Sr2Ca4P3At3 (C2/m) by HSE06 => calculated band gap 2.48 eV
IrRhCdAl (F-43m) by PBEsol => calculated band gap 0.00 eV